YScO3 in P63/mmc, (10-11) surface, ending in half a plane of Y over 2 O, from the bulk band edges by HSE06 => electron affinity χ 0.59 eV
(111)-oriented SnCdAg2Se3S surface in Cm, terminated by Se over Sn, from the bulk band edges by r2SCAN+rVV10 => electron affinity χ 5.30 eV
(001)-oriented WMgSr2O6 surface in I4/m, terminated by half a layer of Sr2O2 over MgWO4, from the bulk band edges by HSE06 => electron affinity χ 0.39 eV
LiBS2O8 in Pc, (021) surface, ending in half a plane of O over O, O (out of 3 O) and 2 O, from the bulk band edges by HSE06 => electron affinity χ 1.94 eV
Rb2TiBr6 in Fm-3m, (110) surface, ending in 2 Br over Rb2TiBr2, from the bulk band edges by HSE06 => electron affinity χ 4.56 eV
HgBeS2 in Pna21, (110) surface, ending in S over Be, from the bulk band edges by HSE06 => electron affinity χ 3.98 eV
MgCd4Te5 in R3m, (11-20) surface, ending in MgCd4Te5 over MgCd4Te5, from the bulk band edges by HSE06 => electron affinity χ 4.02 eV
(110)-oriented Ba3AsN surface in C2/m, terminated by BaAs over 2 Ba, from the bulk band edges by r2SCAN+rVV10 => electron affinity χ 1.72 eV
AgHg2BS4 in Pmn21, (110) surface, ending in BS over S, from the bulk band edges by r²SCAN => electron affinity χ 4.98 eV
(10-1)-oriented AuCuSeS3 surface in P2_1/m, terminated by Se over 2 S, from the bulk band edges by r²SCAN => electron affinity χ 5.06 eV
HoBi2O4Cl in P4/mmm, (102) surface, ending in O over O and Bi, from the bulk band edges by r²SCAN (remark: 4f levels left out) => electron affinity χ 4.13 eV
zinc-blende BeSe in F-43m, (211) surface, ending in half a plane of BeSe over BeSe, from the bulk band edges by HSE06 => electron affinity χ 2.67 eV